First-principles data

With rev-vdW-DF2//r²SCAN+rVV10, we obtain for the reaction Hf(OtBu)4 → C16H35HfO4* + H* (by C-H scission; Hf(OtBu)4 = tetrakis(tert-butoxo)hafnium) at a full inhibitor layer of (dimethylamino)trimethylsilane (bound by SiMe3(NMe2) → SiC5H14N* + ½ H2; 1.9 per nm²), less one molecule per cell, on bare ruthenium(0001) (1.57 nm² supercell) (remark: not checked against measurements; an unconfirmed saddle; the inhibitors move aside, over an unknown barrier) a ΔE‡ relative to the separated reactants of -0.30 eV, a reaction barrier from the adsorbed state of 0.66 eV and a change in transition-state energy on inhibition, inhibited minus uninhibited, most favourable site on each surface of 1.24 eV.
Calculations on HfPdGa (P-62c) (r2SCAN-optimized geometry) with PBEsol + Boltzmann transport with a constant mean free path (remark: not checked against measurements) yield a three-axis-averaged transverse orbital Δρ/ρ(0) at Bℓ = 100 T nm (ℓ the mean free path) of 2.2 %, a three-axis-averaged transverse orbital Δρ/ρ(0) at Bℓ = 1000 T nm (ℓ the mean free path) of 57 %, a three-axis-averaged longitudinal orbital magnetoresistance at Bλ = 100 T·nm of 1.1 % and a three-axis-averaged longitudinal orbital magnetoresistance at Bλ = 1000 T·nm of 28 %.
Calculations on the gas-phase dissociative ionization e⁻ + AlEt3 → AlEt2⁺ + C2H5 + 2 e⁻ with CCSD(T)//ωB97X-D3(BJ) (remark: not checked against measurements) yield a reaction threshold energy from thermochemistry at 0 K of 9.36 eV.
Calculations on the reaction Ta(CO)* → Ta* + CO* on Si-terminated TaSi2(10-12) with r²SCAN+rVV10//rev-vdW-DF2 (remark: this method puts whole depositions too far uphill; the surface itself rearranges) yield a reaction energy relative to isolated adsorbed species, without coadsorbate interactions of 1.05 eV.
With DFT-HSE06, we obtain for the (N_O + F_O) complex in monoclinic hafnium oxide (charge -1, spin 1/2, on the O site with 4 Hf at a mean 2.20 Å and the O site with 3 Hf at a mean 2.08 Å, about C1 symmetry, nucleus: F with 3 Hf at 2.17 to 2.29 Å, part of the defect, 2.17 Å from the atom with the most spin) a ∫(ρ↑ − ρ↓) dV over the atom's Voronoi cell of 0.010 electrons and a site-projected net spin of p character (PAW sphere) of 0.001 electrons.
With rev-vdW-DF2, we obtain for Cl-precovered Rh(111) (7.0 × 10¹⁴ Cl cm⁻²): N2* → 2 N* (surface cell area 1.01 nm²) (remark: this method missed its lab check on clean surfaces' barriers; the layer rearranges into a higher form than its reference, and a lower one may exist) an activation barrier relative to the adsorbed reactant of 3.22 eV, a reverse E_a relative to isolated adsorbed products of 2.13 eV and a TS energy vs. gas-phase reactant of 3.11 eV.
Calculations on an H atom (neighbours Zn at 1.78 Å (which has 3 O), In at 1.83 Å (4 O), In at 2.32 Å (5 O); nearest O at 2.67 and 2.67 Å) at an O vacancy holding two H (charge +2; as one H on metal and a hydroxyl; the missing O was bonded to 3 In and 1 Zn; nearest metals In at 1.8 Å, Zn at 2.0 Å, In at 2.4 Å, In at 2.6 Å and Ga at 3.5 Å) in InGaZnO4 in the amorphous phase with LAK on r²SCAN geometries (remark: such values missed their lab check, which had only other elements; a learned potential made the glass; includes a lasting rearrangement of the glass) yield a ²H C_Q of 0.049 MHz and a quadrupolar asymmetry of 0.77.
Calculations on copper at the coincidence-lattice interface of ruthenium (0001) with the nitrogen-terminated (111) face of TiN (solute coverage 1 atom per 1.01 nm², 16:13 coincidence cell, 13.9° rotation, TiN strained 0.3% and 0.3%) with RPBE (remark: the same calculation in r2SCAN missed its lab check; an idealized interface, with no sites tried inside the TiN) yield a ΔW_sep per solute atom (Rice-Wang), solute on the TiN fracture surface, negative for embrittlement of -0.13 eV.